Calculated properties

crystal & symmetry & method & result \\
\hline
ZrVCu4 & F-43m & DFT-r2SCAN & atomic volume 14.0 Å3/atom \\
PrScS3 & Pnma & r²SCAN+rVV10 & E_form -2.34 eV atom⁻¹ \\